Pb2LuSbO6 [R3] by r²SCAN+rVV10 -> heat of formation -2.12 eV per atom